Crystal & Space group & Case & Functional & Remark & Result \\
\hline
ZrSi$_2$ & Cmcm & Pd diffusion by exchange with a vacancy, on Zr's site, paired with a vacancy of Zr, axes c < a < b & r2SCAN & - & palladium Bader net charge in the minimum-energy state -0.78 e; m_Pd, lowest-energy state 0 μB; ground-state relaxation volume -8.5 Å^3; closest Pd-Si contact in the lowest-energy structure 2.36 angstrom \\
(101) surface of α-cristobalite SiO$_2$ with a single-silanol density of 4.9 nm⁻² & - & Pd atom (in a molecule with no bond to the surface; bonded to 4 O) of intact adsorbed Pd(acac)2, coverage 0.61 per nm² & r2SCAN on r2SCAN+rVV10 geometries & - & ground-state Bader charge of Pd 0.93 e; Bader charge on core-ionised Pd, counting the hole's positive charge 1.10 e; ΔN$_{Bader}$ of the adsorbate (core-hole state minus ground state, overestimates charge transfer) 0.08 \\
ZrN & Fm$\bar{3}$m & Pd replacing Zr at the metal-centered coherent twin boundary (cations on the twin plane), (111), & r2SCAN & - & palladium Bader net charge at the nearest site to the fault plane -0.02 e; nearest-neighbor distance of Pd on the site nearest the fault plane 2.234 angstrom; QTAIM charge of Pd at a site remote from the fault 0.04 e; shortest bond length of Pd in the bulk-like region away from the fault 2.141 angstrom; relaxation volume far from the fault 2.7 Å^3 \\
bare Pd(111) & - & surface Pd atom (bonded to H and 9 Pd; 0.1 Å above the adsorbate-free surface's top heavy atom; one of 2 alike) beside reacted SiHCl3 (split into Cl3Si (on Pd) and H (on Pd)), coverage 0.95 per nm² & r2SCAN on r2SCAN+rVV10 geometries & other products may be lower & ground-state Bader charge of Pd 0.01 e; Bader charge on core-ionised Pd, counting the hole's positive charge 0.20 e \\